According to r²SCAN ΔSCF on r²SCAN+rVV10 geometries, an F atom (in C4F4; bonded to C; F-C 1.37 Å; one of 2 alike) of reacted hexafluorobutadiene (split into 2 × F (on Al) and C4F4 (on Al and Ni)) on NiAl(110) (clean surface) (coverage = 1.08/nm2) (remark: its lab check passed, but had no case like this; other products may be lower) has a F 1s core-level binding energy (CLBE, Fermi-level reference, aligned to one measured peak) of 685.62 eV.
According to r²SCAN-D4/SMD//B3LYP-D4 with no outer waters, the aqueous conversion of [CrF(OH)3(H2O)2]⁻ (octahedral, quartet) to [CrF(OH)3(H2O)]⁻ (square pyramidal, quartet) (liquid water as the balancing species) (remark: not checked against measurements) has a ΔG° at 25 °C of 19.3 kJ/mol.